fluorinated (1̄11)-oriented surface of monoclinic-phase HfO₂ with fluorine at 18.3 atoms per square nanometre, one impact of a neutral 25 eV Cl atom, normally incident, aimed 1.14 Å from F at height 1.0 Å and 1.30 Å from Hf at depth 0.5 Å, substrate temperature 0 K, depths relative to the highest substrate atom, negative above it | r2SCAN molecular dynamics (remark: one trajectory, not a mean) | projectile depth after 35.4 fs -0.59 Å | projectile depth after 41.6 fs -0.36 Å | projectile depth after 74.3 fs -0.55 Å | projectile depth after 106.4 fs -1.56 Å | projectile depth after 152.2 fs -2.68 Å | projectile depth after 211.3 fs -3.66 Å
shorted capacitor of wurtzite Al0.67Sc0.33N (0001) on Pt(111) and under Nb-ended NbN(111), 8 cation planes thick, ordered alloy with zigzag chains of the rarer cation, fcc Pt and rock-salt NbN strained to fit the film, abrupt single-domain model, polarized toward the top interface | HSE06 band edges on the r2SCAN+rVV10 line-up (remark: this method missed its lab check; the top electrode is strained by up to 5.0%; a band edge is near the Fermi level in r2SCAN+rVV10, so carriers may spill into the film) | electron Schottky barrier height with polarization pointing away from the interface 1.94 eV | electron SBH at the interface on the head side of the polarization vector 0.58 eV | hole SBH at the interface on the tail side of the polarization vector 1.88 eV | hole injection barrier at the electrode to which the polarization points 3.24 eV
diamond(111), with one H on each top C atom, ordered monolayer of the alkyne C10H18 (C-H* + R-C≡CH → C-CH=CHR*, R = octyl), 4.56 molecules per nm², 1 per cell | rev-vdW-DF2 (remark: this kind of calculation missed its lab check; such tilts were far too large) | chain tilt θ_t away from the perpendicular to the surface 38 °
amorphous ternary oxide containing indium and zinc in a mole ratio of 1 to 5, In atom (bonded to 4 O; 3.93 Å from the defect) at an O vacancy (charge +2; the missing O was bonded to 2 In and 2 Zn; nearest metals In at 2.4 Å, In at 2.5 Å, Zn at 2.6 Å, Zn at 2.6 Å and Zn at 3.4 Å) | r²SCAN (remark: such values missed their lab check, which had only other elements; a learned potential made the glass) | QCC C_Q for In-115 -226 MHz | quadrupolar asymmetry parameter η_Q 0.34
amorphous ternary oxide containing gallium and zinc in a mole ratio of 5 to 1, O atom (neighbours Ga at 1.80 Å (which has 4 O), Ga at 1.81 Å (4 O); 3.35 Å from the defect) at an O vacancy (charge 0; the missing O was bonded to 3 Ga; nearest metals Ga at 1.5 Å, Ga at 1.7 Å, Ga at 2.4 Å, Ga at 3.1 Å and Ga at 3.4 Å) | HSE06 on r2SCAN geometries (remark: such values missed their lab check; a learned potential made the glass) | ¹⁷O C_Q -4.87 MHz | quadrupolar asymmetry parameter η_Q 0.57
oxidation of the Ge-Ge bond of cluster-model germanium, Ge(GeH₃)₃-GeH₃, by H₂O₂ with added NH₃ in water, 3 extra explicit H2O, preassociated etchant at 1 mol/L, concerted oxidation | ωB97M-V/C-PCM//B3LYP-D4 (remark: this method missed its lab check) | G(reactant complex) − G(separated reactants) at 25 °C 44.8 kJ mol⁻¹ | ΔG_PC relative to isolated reactants (T = 25 °C) -289.7 kJ mol⁻¹
(101) surface of α-cristobalite SiO₂ with 4.9 Q³ silanols/nm², band of the Si-O stretch of O bonded to Mo and Si (mixed with the rock of CH3 bonded to N; one mode per cell) at the reacting site after the step O-H* + Mo(NtBu)2(NMe2)2 → O-Mo(NtBu)2(NMe2)* + HNMe2, cell area 1.6 nm² | rev-vdW-DF2 (remark: the product may have lower forms) | mean length of the bonds involved in the stretch 1.609 Å
amorphous In-Ga oxide (In:Ga = 1:1), O atom (bonded to 1 In and 2 Ga; 3.20 Å from the defect) at an O vacancy (charge +2; the missing O was bonded to 3 Ga; nearest metals Ga at 2.2 Å, Ga at 2.2 Å, Ga at 2.8 Å, Ga at 2.9 Å and Ga at 3.5 Å) | HSE06 on r2SCAN geometries (remark: such values missed their lab check; a learned potential made the glass) | ¹⁷O C_Q 3.83 MHz
HfSiO4 in I41/amd, P on Si's site next to interstitial H, charge 0, atom: P with 1 H at 1.39 Å and 4 O at 1.61 to 1.67 Å, part of the defect | PBEsol ΔSCF on r2SCAN geometries (remark: such values missed their lab check, which had only other elements) | P 2p core-level binding energy shift relative to substitutional P on the Si site in charge state +1 -1.40 eV
polar orthorhombic (Pca21) Hf0.5Zr0.5O2 with Gd on 12.5% of the cation sites, Si on 6.25% of the cation sites and compensating vacancies on 3.12% of the O sites, stress-free, one quasi-random Hf13Zr13Gd4Si2O62 cell, single domain, axis 1 the long one and 3 along the polarization as counted from fluorite | r²SCAN (remark: not checked against measurements; a more distorted form of the stress-free polar phase is lower) | piezoelectric tensor component e33 -1.39 C/m² | piezoelectric tensor component e31 -1.75 C/m² | piezoelectric tensor component e32 -1.25 C/m² | piezoelectric tensor component e15 -0.05 C/m² | piezoelectric tensor component e24 0.50 C/m²
interstitial O near the interface of amorphous ZrO2 on amorphous Al2O3, 5.1 Å into the amorphous Al2O3 from interface 2, bonded to 2 O at charge +2, bonded to 3 Al at charge -2 | HSE (remark: one site in one model; a metastable level; the defect moves or rebonds away from this site; its depth differs with its charge; this method missed its lab check; includes rebonding) | vertical trap level E_T − E_V(a-ZrO₂) for charge +1 → 0 3.25 eV | relaxation energy after the vertical transition from charge +1 to 0 2.25 eV | mass-weighted atomic displacement on charge capture or emission, ΔQ (+1/0) 14.1 amu^½ Å
galena (PbS) in Fm3̄m, interstitial H atom | HSE (remark: spin-orbit coupling matters here, and is left out; a charge may not be stable; this method missed its lab check) | (+1/-1) CTL above the VBM 0.73 eV | (+1/-1) CTL below the CBM 0.08 eV